crystal  space group  method  resistivity ρ_a at T = 300 K [μΩ·cm]  ρ (I ∥ c) at 300 K [μΩ·cm]
ThPtIn  P-62m  PBEsol + spin-orbit coupling  69  33
Pt5AlP  P4/mmm  r2SCAN  25  16